{"formula": "SrNiIn4 intermetallic", "sg": "Cmcm, no. 63", "case": "(110)-oriented surface, 12.9-Å-thick slab", "xc": "r2SCAN+rVV10", "work function [eV]": 3.53}
{"formula": "bixbyite In2O3", "sg": "Ia-3", "case": "Rh substituting for In (site 1 of 2), 1 in 16", "xc": "PBEsol", "substitution energy E_sub [eV]": 2.29}
{"formula": "Fe5Al8", "sg": "I-43m", "case": "Zn substituting for Fe (13-fold site), 1 in 10", "xc": "WC", "density of states within about 0.4 eV of the Fermi energy [states/eV per atom]": 0.565, "spin polarization near the Fermi level [%]": -44.47, "total spin moment per cell [μB]": 11.27, "maximum spin magnetic moment on a single atom [μB]": 1.772}
{"formula": "NiAl3 intermetallic", "sg": "Pmmm, no. 47", "case": "Ge_{Al} center (next to 10 Al and 2 Ni), 1 out of 24", "xc": "PBEsol", "density of states within about 0.4 eV of the Fermi energy [states/eV per atom]": 0.383}